{"formula": "V₅Ti", "sg": "No. 65", "xc": "rev-vdW-DF2", "density of states within about 0.2 eV of the Fermi level [states/eV per atom]": 1.761}
{"formula": "Sr2MoAgO6", "sg": "C2/m", "case": "on the lattice of Ba2MoAgO6", "xc": "SCAN", "density of states within about 0.2 eV of the Fermi level [states/eV per atom]": 0.456}
{"formula": "Ni₃Pt₂Y₃", "sg": "No. 189", "case": "in the Y₃Pt₂Au₃ lattice", "xc": "DFT-r2SCAN", "density of states within about 0.2 eV of the Fermi level [states/eV per atom]": 0.772}
{"formula": "Ni6SiSb", "sg": "P4/mmm", "xc": "DFT-PBEsol", "density of states within about 0.2 eV of the Fermi level [states/eV per atom]": 0.522}
{"formula": "PtNb", "sg": "No. 51", "case": "shear strain of +3% between the [001] and [100] directions", "xc": "mBEEF", "density of states within about 0.2 eV of the Fermi level [states/eV per atom]": 0.842, "mean Fermi velocity [10⁵ m/s]": 4.004}
{"formula": "Ag4AlSnSb2", "sg": "P-4m2", "xc": "HSEsol", "density of states within about 0.2 eV of the Fermi level [states/eV per atom]": 0.242}
{"formula": "YIr2In", "sg": "P63/mmc", "xc": "DFT-HSE06", "density of states within about 0.2 eV of the Fermi level [states/eV per atom]": 0.567}
{"formula": "Ni₆Mn₂Co", "sg": "No. 12", "xc": "DFT-PBEsol", "density of states within about 0.2 eV of the Fermi level [states/eV per atom]": 1.400, "spin polarisation near the Fermi level [%]": 0.51, "largest spin moment on one atom [μB]": 2.770}
{"formula": "MgGaZn₂", "sg": "No. 51", "case": "-2% [001] uniaxial strain", "xc": "HSE12s+SOC", "density of states within about 0.2 eV of the Fermi level [states/eV per atom]": 0.270}
{"formula": "W₂Si₃C₅", "sg": "No. 44", "case": "+3% [010] uniaxial strain", "xc": "DFT-PBEsol", "remark": "doubtful: the cells may differ in a second way, such as a distortion that only some of them made, so their differences needn't come from the stated change", "density of states within about 0.2 eV of the Fermi level [states/eV per atom]": 0.615, "energy relative to the unstrained cell [meV/atom]": 12.36, "uniaxial stress, positive in tension [GPa]": 1.612}
{"formula": "Y₂GeC", "sg": "No. 194", "xc": "DFT-HSE06", "density of states within about 0.2 eV of the Fermi level [states/eV per atom]": 0.164, "shear modulus (Hill average) [GPa]": 61.19, "Young's modulus (Hill average) [GPa]": 149.3, "elastic constant C11 [GPa]": 168.2, "elastic constant C12 [GPa]": 55.75, "elastic constant C13 [GPa]": 38.49}
{"formula": "Mn₃V₄", "sg": "No. 166", "xc": "SG4", "density of states within about 0.2 eV of the Fermi level [states/eV per atom]": 0.608}